With hybrid DFT (HSE06), we obtain for AuCd2GaS4 (I-42m) (in the AgCd2GaS4 lattice) a mean electron effective mass of 0.15 m_e. With DFT (r2SCAN), we obtain for La3Cu2Sn4 (C2/m) (under biaxial strain of +1% in the (100) plane) a volume of 27.1 Å³/atom. With DFT-PBEsol, we obtain for ZrSnSe2S2 (P-4) (at 1.5 GPa) a calculated band gap of 0.85 eV. With MACE-MPA-0 (machine-learned potential), we obtain for Ni8Al2P (Immm) a volume of 11.6 Å³/atom. With r2SCAN+rVV10, we obtain for BaSr2Co3O6 (C2) a formation energy of -2.04 eV/atom. With SCAN+rVV10, we obtain for PbB2O3F2 (P31m) a calculated smallest direct gap of 5.933 eV. With PET-OMat-S+D3(BJ) (machine-learned potential), we obtain for In3Se2S (P3m1) a shear modulus (Hill average) of 12.77 GPa, a Young's modulus (Hill average) of 32.70 GPa, an elastic constant C11 of 65.97 GPa, an elastic constant C12 of 21.58 GPa, an elastic constant C13 of 12.07 GPa and an elastic constant C33 of 26.23 GPa. With DFT (r2SCAN), we obtain for MgLa3O (Pm-3m) (uniaxial [001] strain of +2%, laterally clamped) a mean distance to the nearest neighbour of 2.784 Å, a shortest distance from Mg to its first shell of neighbours of 3.622 Å and a longest distance from Mg to its first shell of neighbours of 3.659 Å. With DFT (r2SCAN), we obtain for Be2Hg2ZnTe5 (I-4m2) a formation energy of -0.33 eV/atom. With PET-OMat-S (machine-learned potential), we obtain for MnFe2Ge3 (Cmmm) a shear modulus (Hill average) of 84.99 GPa, a Young's modulus (Hill average) of 210.9 GPa, a Poisson's ratio (Hill average) of 0.241, a longitudinal speed of sound in a polycrystal of 5.862 km/s, a transverse speed of sound in a polycrystal of 3.425 km/s and an elastic Debye temperature of 461.8 K. Calculations on B8P6SbAs (Amm2) with GFN1-xTB (tight binding) yield a calculated smallest direct gap of 1.657 eV. Calculations on W2CrMn3 (R-3m) with PET-OMat-S (machine-learned potential) (remark: without LO-TO splitting) yield a highest zone-center phonon frequency of 348 cm-1.